Simulation summary

With HSE06, we obtain for GdScSi (I4/mmm) (remark: doubtful: it includes the strain energy of another functional's geometry) an enthalpy of formation of -0.74 eV atom⁻¹. Calculations on monoclinic zinc diarsenide with r2SCAN+rVV10 yield an enthalpy of formation of -0.20 eV atom⁻¹. Experiment gives it a formation enthalpy of -7.6 kcal/mol (298 K).